Calculated properties

crystal & system & functional & remark & result \\
\hline
α-cristobalite SiO2(101) with 4.9 single silanols per nm² & band of the C-C stretch of CH3 bonded to C (mixed with the rock of CH3 bonded to C; one mode per cell) at the reacting site before the step O-Ru(EtCp)* + N2H4 → O-Ru(NHNH2)* + EtCpH (earlier: Ru(EtCp)(dmpd) binds at O-H and loses dmpd as Hdmpd; dmpd = 2,4-dimethylpentadienyl), 1.6 nm² cell & r²SCAN+rVV10 & not checked against measurements & infrared intensity per cell for polarization perpendicular to the surface 0.6 km/mol \\
β-Si3N4(0001) with 6.0 OH and 6.0 NH per nm² & band of the rock of CH3 bonded to N (the 3rd highest in wavenumber of 3 such; 6 modes per cell) at the reacting site after the step O-H* + Hf(NMe2)4 → O-Hf(NMe2)3* + HNMe2, 1.5 nm² cell & DFT-PBEsol & not checked against measurements; the product may have lower forms; rough, from few k-points & IR intensity per cell summed over both in-plane directions 6.4 km/mol \\